Computed values

- α-quartz SiO2(10-10) with 7.6 vicinal silanols per nm², etch step (*O)2SiF2 + HF(g) → (*O)SiF3 + *OH (HF breaking the Si-O back bond, with a neighbouring group of the surface as the proton's relay; once the site has reacted with 1 HF), 1.31 nm² cell: transition-state theory on RPBE//r2SCAN+rVV10 (remark: r2SCAN+rVV10 missed its lab check on barriers) log10 of the reaction rate per free site in s⁻¹ from the gas phase at 1 Torr and 250 °C -9.9, log10 of the reaction rate per free site in s⁻¹ from the gas phase at 1 Torr and 600 °C -5.2, log10 of the rate constant in s⁻¹ for reaction from the adsorbed state at 25 °C -15.4, log10 of the rate constant in s⁻¹ for reaction from the adsorbed state at 250 °C -3.7, log10 of the rate constant in s⁻¹ for reaction from the adsorbed state at 600 °C 2.4
- Ge(100)-(2×1):OH,H with one OH and one H per dimer and the OH groups aligned along one side of the row, reaction O-H* + SiCl4 → O-SiCl3* + HCl (first ligand exchange), 1.28 nm² cell: transition-state theory on HSE06-D3(BJ)//r2SCAN+rVV10 (remark: r2SCAN+rVV10 missed its lab check on barriers) log10 of the reaction rate per free site in s⁻¹ from the gas at 1 Torr and 100 °C 3.6, log10 of the reaction rate per free site in s⁻¹ from the gas at 1 Torr and 200 °C 3.0, log10 of the reaction rate per free site in s⁻¹ from the gas at 1 Torr and 300 °C 2.7, log10 of the reaction rate per free site in s⁻¹ from the gas at 1 Torr and 400 °C 2.4, log10 of the rate constant in s⁻¹ from the adsorbed state at 100 °C 8.6, log10 of the rate constant in s⁻¹ from the adsorbed state at 200 °C 9.6